When a neutral S-on-Se antisite (site 7 of 7) in Ti2Sn2SSe7 (P3m1) (36-atom cell, from the pure elements) is calculated with rVV10, the formation energy E<sub>f</sub> is -0.37 eV.

We ran N12 on a neutral N vacancy (next to 6 Ti) in HfTiInN (P-3m1) (32-atom cell, from the pure elements) (remark: doubtful: it includes the strain energy of another functional's geometry) and found that its formation energy E<sub>f</sub> is 4.33 eV.